LDA predicts that CuCo2Pd [No. 99] has an enthalpy of formation of 0.07 eV/atom.
GGA-PBEsol gives NaLaSn2O6 [No. 38] a calculated bandgap of 1.61 eV.